| compound | case | method | remark | result |
|---|---|---|---|---|
| clean alpha-Al2O3 (0001) | band of the antisymmetric Al-O stretch of O bonded to three Al and Mo (2 modes per cell) at the reacting site after the step MoCl5 → MoCl4* + Cl*, cell area 1.4 nm² | r2SCAN+rVV10 | not checked against measurements; the product may have lower forms; less sure, as it couples to atoms that were held | IR intensity per cell from the dynamic dipole normal to the surface 38 km/mol |
| HfO2(001) (monoclinic, hydroxylated, 7.6 bridging OH/nm²) | band of the O-H stretch of hydrogen-bonded OH bonded to two Hf (the lower in wavenumber of 2 such; one mode per cell) at the reacting site after the step O-H* + (O)2HfCl2* → (O)3HfCl* + HCl (earlier: HfCl4 binds at O-H and loses Cl as HCl, then the grafted group loses Cl as HCl to another O-H; one surface proton had also moved), cell area 1.1 nm² | r2SCAN+rVV10 | not checked against measurements; the product may have lower forms | IR intensity per cell from the dynamic dipole normal to the surface 3.0 km/mol |
| amorphous InGaZnO4 slab bearing 6.9 OH per square nanometer of surface | band of the symmetric Si-O stretch of O bonded to Ga and Si (mixed with the Ga-O stretch of O bonded to Ga and Si; one mode per cell) at the reacting site after the step O-H* + O-SiH2(NHtBu)* → (O)2SiH2* + tBuNH2 (earlier: SiH2(NHtBu)2 binds at O-H and loses NHtBu as tBuNH2), cell area 1.2 nm² | rev-vdW-DF2 | not checked against measurements; one small patch, and a learned potential made the glass; the product may have lower forms | IR intensity per cell from the dynamic dipole normal to the surface 95 km/mol |
| α-cristobalite SiO2(101) with 4.9 single silanols per nm² | band of the rock of CH3 bonded to Si (mixed with the antisymmetric Si-C stretch of CH3 bonded to Si; the 3rd highest in wavenumber of 3 such; one mode per cell) at the reacting site after the step O-H* + SiMe3(OMe) → O-SiMe2(OMe)* + CH4, 1.6 nm² cell | rev-vdW-DF2 | not checked against measurements; the product may have lower forms; less sure, as it couples to atoms that were held | IR intensity per cell from the dynamic dipole normal to the surface 0.4 km/mol |
| bare Ru(0001) | band of the skeletal bend at Si bonded to three F and two Ru (mixed with the symmetric Ru-Si stretch of Si bonded to three F and two Ru; the higher in wavenumber of 2 such; one mode per cell) at the reacting site before the step F* + SiF3* → SiF4 (earlier: SiF4 dissociates at its bond to F), 1.0 nm² cell | r2SCAN+rVV10 | not checked against measurements | IR intensity per cell from the dynamic dipole normal to the surface 39 km/mol |
| adsorbate-free Ir(111) | band of the antisymmetric C-H stretch of CH3 bonded to Ir (2 modes per cell) at the reacting site before the step Me* → CH2* + H* (earlier: Me is adsorbed alone), cell area 1.0 nm² | PBEsol | not checked against measurements | IR intensity per cell from the dynamic dipole normal to the surface 0.0 km/mol |
| β-Si3N4(0001) with NH2 and NH coverages of 6.0 and 6.0 nm⁻² | band of the antisymmetric deformation of CH3 bonded to C (mixed with the bend of CH bonded to two C and Ru; 3 modes per cell) at the reacting site after the step N-H* + Ru(EtCp)(dmpd) → N-Ru(EtCp)* + Hdmpd (dmpd = 2,4-dimethylpentadienyl), cell area 1.5 nm² | r2SCAN+rVV10 | not checked against measurements; the product may have lower forms | IR intensity per cell from the dynamic dipole normal to the surface 5.9 km/mol |
| bare Mo(110) | band of the antisymmetric Mo-B stretch of B bonded to four Mo (mixed with the antisymmetric stretch of H bonded to B and Mo; one mode per cell) at the reacting site after the step BH3 → BH2* + H*, 1.1 nm² cell | r2SCAN+rVV10 | not checked against measurements; the product may have lower forms | IR intensity per cell from the dynamic dipole normal to the surface 0.0 km/mol |
| clean Si0.5Ge0.5(001)-2×1 | band of the rock of GeH3 bonded to Si (mixed with the motion of the slab's own bonds; 2 modes per cell) at the reacting site after the step GeH4(g) → GeH3* + H* (at the two atoms of one dimer (bare Si and bare Si)), cell area 2.5 nm² | rev-vdW-DF2 | not checked against measurements; the product may have lower forms | IR intensity per cell from the dynamic dipole normal to the surface 1.2 km/mol |
| p(2×2) buckled-dimer reconstruction of clean Ge(100) | band of the Ge-Cl stretch of Cl bonded to Ge (2 modes per cell) at the reacting site after the step MoO2Cl* → MoO2* + Cl* (earlier: MoO2Cl2 dissociates at its bond to Cl), cell area 1.3 nm² | PBEsol | not checked against measurements; the product may have lower forms; rough, from few k-points | sum of the two in-plane components of the infrared intensity per cell 57 km/mol |
| Si(111), with one OH on each top Si atom | band of the Si-O stretch of OH bonded to Si (the higher in wavenumber of 2 such; one mode per cell) at the reacting site before the step O-H* + HfCl4 → O-HfCl3* + HCl, 1.2 nm² cell | PBEsol | not checked against measurements; an idealized termination; rough, from few k-points | sum of the two in-plane components of the infrared intensity per cell 63 km/mol |
| bare Rh(111) | band of the symmetric Rh-O stretch of O bonded to three Rh (one mode per cell) at the reacting site after the step OMe* → O* + CH3* (earlier: OMe is adsorbed alone), 1.0 nm² cell | rev-vdW-DF2 | not checked against measurements; the product may have lower forms | IR intensity per cell from the dynamic dipole normal to the surface 4.3 km/mol |